- reaction Al(CH3)2(Cp)* → Al(CH3)(Cp)* + CH3* on Al-terminated θ-CuAl2(001): rev-vdW-DF2 (remark: this method missed its lab check) activation barrier from the adsorbed reactant 0.16 eV, energy of the transition state relative to the gas-phase reactant -0.85 eV
- reaction WH2Cp2* → WHCp2* + H* on W(110): RPBE//rev-vdW-DF2 (remark: the barrier may be far too high, as the path may not begin at the reactant's lowest pose; it probably has a faster way to split) activation barrier from the adsorbed reactant 0.49 eV, energy of the transition state relative to the gas-phase reactant -2.33 eV
- bond scission of adsorbed CH2CCHCH that gives CHCHCCH* and H* on rhodium (111): optB88-vdW//rev-vdW-DF2 (remark: the same calculation in rev-vdW-DF2 missed its lab check) activation barrier from the adsorbed reactant 0.61 eV
- cyclo[CH(CH2CH3)CH2CH2CH2CH2CH2]* → cyclo[C(CH2CH3)CH2CH2CH2CH2CH2]* + H* on Mo(321): optB88-vdW//rev-vdW-DF2 (remark: the same calculation in rev-vdW-DF2 missed its lab check) activation barrier from the adsorbed reactant 0.87 eV, energy of the transition state relative to the gas-phase reactant -0.15 eV
- loss of one H atom from adsorbed CH3NH2 to the surface, forming CH2NH2* and H*, on Si-terminated CoSi2(111): rev-vdW-DF2 (remark: this method missed its lab check) activation barrier from the adsorbed reactant 1.44 eV, energy of the transition state relative to the gas-phase reactant 0.27 eV
- TiHNCl(ads) → TiNCl(ads) + H(ads) on TiN(100) with mixed N/Ti termination: rev-vdW-DF2 (remark: this method missed its lab check) activation barrier from the adsorbed reactant 1.61 eV
- reaction ring-C6* → chain-C6* on Si-terminated MnP-type RhSi(011) (axes b < a < c), chain-C6: a chain of bare carbon atoms, ring-C6: a ring of bare carbon atoms: RPBE//rev-vdW-DF2 activation barrier from the adsorbed reactant 0.63 eV
- PH* dissociation to H* and P* on the Al/Co-terminated CoAl(110) surface: r2SCAN+rVV10//rev-vdW-DF2 (remark: the same calculation in rev-vdW-DF2 missed its lab check; the saddle is mainly another motion than the bond's breaking; the slab's lower magnetic state isn't used) activation barrier from the adsorbed reactant 0.57 eV
- reaction C2H2(a) → CHC(a) + H(a) on δ-Ni2Si(100), Ni termination, b < a < c axis convention: rev-vdW-DF2 (remark: this method missed its lab check) activation barrier from the adsorbed reactant 1.05 eV, energy of the transition state relative to the gas-phase reactant -1.04 eV
- the reaction CH2NH* → CH2N* + H* on Si-terminated C49-TiSi2(021) (axes a < c < b): rev-vdW-DF2 (remark: this method missed its lab check; the surface itself rearranges) activation barrier from the adsorbed reactant 0.85 eV
- loss of one H atom from adsorbed CH2N to the surface, forming HCN* and H*, on Si-terminated NiSi2(111): RPBE//rev-vdW-DF2 (remark: the barrier may be too low, as DFT didn't follow the whole path) activation barrier from the adsorbed reactant 1.34 eV
- formation of CH3NH* and H* from adsorbed CH3NH2 on (010)-oriented ScSi with Sc/Si surface termination (Miller indices for c < a < b): rev-vdW-DF2 (remark: this method missed its lab check; the program warned about an electronic state) activation barrier from the adsorbed reactant 0.99 eV